crystal & symmetry & theory & heat of formation [eV atom⁻¹] \\
\hline
hexagonal AgSnTi & No. 194 & DFT-r2SCAN & -0.08 \\
Rb2NaInO3 & Cmme & DFT-r2SCAN & -1.55 \\
TlMnF6 & P-1 & r2SCAN+U & -2.37 \\
triclinic C$_{16}$H$_{20}$Cl$_{2}$CuN$_{8}$O$_{6}$ & No. 2 & r2SCAN+rVV10 & -0.36 \\